Computed values

Formula & Space group & Functional & Remark & Net moment [μB/atom] \\
\hline
GdRu2Sb & Fm-3m & r2SCAN & the magnetic order is undecided & 0.00 \\
W2Si3P6Se & P3m1 & rev-vdW-DF2 & - & 0.00 \\
cubic MgCo₂ & Fd3̄m & r2SCAN & - & 1.06 \\
trigonal RuTe₂ & P3̄1m & r2SCAN & - & 0.00 \\
rhombohedral MgTiO₃ & R3̄c & r2SCAN & - & 0.00 \\
hexagonal Na₂Te₂ & P6₃/mmc & r2SCAN+rVV10 & - & 0.00 \\
tetragonal AlHfNbO₆ & P4₂nm & SCAN & - & 0.00 \\
hexagonal La₂CuSiAs & P6₃/mmc & r2SCAN & - & 0.00 \\
orthorhombic SrCN₂ & Pnnm & r2SCAN+rVV10 & - & 0.00 \\
Ga3AlN4 & Cm & HSE06 & - & 0.00 \\
orthorhombic Ti₃SnO₈ & Immm & B3LYP & - & 0.00 \\
hexagonal Mg₂Ni₃O₈ & P6₃mc & r2SCAN+U & - & 0.00 \\
tetragonal CsAl₃GeSb₂ & P4₂/mmc & HSE06 & - & 0.00 \\
rhombohedral TiNb₄MoSn₂ & R3m & r2SCAN & - & 0.13 \\
HBO2 & C2 & r2SCAN & - & 0.00 \\
cubic AgTe₂ & Pa3̄ & r2SCAN+rVV10 & - & 0.00 \\